Ru5Si4(010) (space group Pnma, no. 62) | r2SCAN | surface energy 2.12 J/m²
LuScSb2(10-14) (space group R-3m, no. 166) | r2SCAN+rVV10 | surface energy 0.77 J/m²
Li13Zn11N12(10-1) (space group P1, no. 1) | PBEsol | surface energy 1.07 J/m²
Ti14W4B4C17(0001) (space group R-3m, no. 166) | PBEsol | surface energy 1.11 J/m²
Cu3Ge2Nb2O12(011) (space group P1, no. 1) | r2SCAN+U (remark: may be polar) | surface energy 0.99 J/m²
Ge3Te4(01-18) (space group R-3m, no. 166) | r2SCAN+rVV10 | surface energy 0.35 J/m²
Ta2Co3Si(10-13) (space group P6_3/mmc, no. 194) | r2SCAN | surface energy 2.85 J/m²
Ag2CoO2(0001) (space group R-3m, no. 166), without spin polarization | r2SCAN+U+rVV10 (remark: perhaps lowered by a distortion) | surface energy 1.63 J/m²
Ge3Te2Se(10-13) (space group P-3m1, no. 164) | r2SCAN+rVV10 (remark: perhaps lowered by a distortion) | surface energy 0.35 J/m²
BiW2S4Cl2F(01-1) (space group P1, no. 1) | r2SCAN (remark: perhaps lowered by a distortion) | surface energy 0.88 J/m²
Ho3As5O12(4-3-11) (space group R3, no. 146) | r2SCAN (remark: perhaps lowered by a distortion) | surface energy 0.74 J/m²
Hf7Al2C5 (space group R-3m), (01-12) surface | r2SCAN | surface energy 2.10 J/m²
Ir(HF2)3 (space group Im-3), (100) surface, another cut | r2SCAN+rVV10 (remark: perhaps lowered by a distortion) | surface energy 0.73 J/m²
Cu2CdGe3S8 (space group P2), (011) surface | r2SCAN (remark: may be polar) | surface energy 0.52 J/m²
CaHf4N6 (space group P2/m), (001) surface | r2SCAN | surface energy 0.98 J/m²
Ir3Si4(201) (space group Pnma, no. 62) | r2SCAN | surface energy 1.84 J/m²
Na14Li(110) (space group P4_2/mnm, no. 136) | r2SCAN | surface energy 0.24 J/m²
CsSn2Br5(310) (space group I4/mcm, no. 140) | r2SCAN+rVV10 | surface energy 0.24 J/m²
Mg23Sb2Se15S8 (space group P1), (001) surface | r2SCAN | surface energy 0.53 J/m²
Rb2HgCd2Te4(031) (space group I222, no. 23) | r2SCAN+rVV10 (remark: perhaps lowered by a distortion) | surface energy 0.31 J/m²
BaSr3Te2Se2(112) (space group P4/nmm, no. 129) | r2SCAN | surface energy 0.42 J/m²
Cs2SiF6 (space group Fm-3m), (110) surface | r2SCAN | surface energy 0.19 J/m²
LuY9Co8Al6(10-2) (space group Pm, no. 6) | r2SCAN | surface energy 1.17 J/m²
OsTeS(111) (space group P2_13, no. 198) | r2SCAN (remark: may be polar) | surface energy 1.38 J/m²
Al3RuO6 (space group C2), (001) surface | r2SCAN (remark: may be polar) | surface energy 2.22 J/m²
Ca3Pt4Ge13(100) (space group Pm-3n, no. 223) | r2SCAN (remark: perhaps lowered by a distortion) | surface energy 0.65 J/m²
Mn2C(121) (space group Pbcn, no. 60) | r2SCAN | surface energy 1.87 J/m²
HfCu4Ag(110) (space group F-43m, no. 216) | r2SCAN | surface energy 1.94 J/m²
Fe7Co4Ga(1-20) (space group P-1, no. 2) | r2SCAN | surface energy 2.39 J/m²
TiWN2(01-18) (space group R3m, no. 160) | r2SCAN | surface energy 2.22 J/m²
LiSrAs (space group P63/mmc), (10-11) surface | r2SCAN+rVV10 | surface energy 0.84 J/m²
Ga2Al4O9(0001) (space group P-3c1, no. 165) | r2SCAN | surface energy 1.30 J/m²